Within PET-OMAD-S+D3(BJ) (machine-learned potential), BiSb3Se2Te3S (Cm) is found to have a bulk modulus of 45 GPa.